Simulation summary

When rhombohedral Ti3WC4 [R-3m] is calculated with r2SCAN, the compression modulus is 293 GPa.